Calculated properties

CsCuSe (space group P63/mmc, no. 194)
functional: GGA-PBEsol
formation energy per atom: -0.65 eV atom⁻¹

HfIrIn5 (space group P4/mmm, no. 123)
functional: r²SCAN
C33: 142.9 GPa
C44: 28.07 GPa
Poisson's ratio from the Hill-averaged bulk and shear moduli: 0.353
polycrystalline longitudinal sound velocity: 3.692 km s⁻¹
polycrystalline shear wave velocity: 1.760 km s⁻¹
θD^el: 211.3 K